* Zn2Hg4Se3Te3 (space group P3m1), point defect Cu_{Zn} (next to 4 Se), 1 in 6: sX-LDA calculated gap between filled and empty levels 0.000 eV